Compound  Space group  System  Functional  Remark  Computed band gap [eV]  observed
Ba2RuZnN  P4/mmm  -  HSE  -  0.00  -
Mg2RuFeO6  No. 146  54% unlike-species pairs, R3 ordering  r²SCAN  doubtful  0.69  -
SrCaS2O8  No. 148  ε_[0001] = +0.8%, uniaxial  MVS  -  7.40  -
D88 pentatitanium trisilicide  -  -  mBEEF  -  0.00  band gap = 0 eV (metallic, no gap)